{"compound": "t-Hf0.5Zr0.5O2 (100) slab in vacuum (P42/nmc, 7 cation layers)", "system": "indexed with a = 3.6 Å, b = 3.6 Å, c = 5.2 Å, alternating Hf/Zr layers, no adsorbates", "method": "one-shot HSE06 on r2SCAN+rVV10 orbitals and geometries", "remark": "not checked against measurements; it may have no barrier to the lower form; only metastable; the k-mesh can miss a band edge", "electron affinity (mean of both faces) [eV]": 2.13}